First-principles data

hybrid DFT (HSE06) predicts that Ga2MgN4Si (I-42m, No. 121) (P = 6 GPa) has a calculated minimum direct energy gap of 4.626 eV.
DFT (PBEsol) predicts that CHfNNb (R3m, No. 160) has a resistivity–mean free path product in the basal plane of 7.783 10⁻¹⁶ Ω m² and a ρλ along the c-axis of 13.46 10⁻¹⁶ Ω m².
PET-MAD-S 1.6 (machine-learned potential) gives Al3Ga4NSb6 (R3m, No. 160) a formation enthalpy of -0.10 eV atom⁻¹.
DFT (r2SCAN) predicts that ordered Cs0.5Rb1.5Te (P-4m2, No. 115) (remark: without LO-TO splitting) has a highest Γ-point phonon frequency of 85 cm-1.